{"formula": "NbCrN2", "sg": "P4/mmm", "case": "+3% uniaxial strain along [100], other dimensions held", "xc": "HSE06", "largest single-site spin moment (m_max) [μ_B]": 3.075}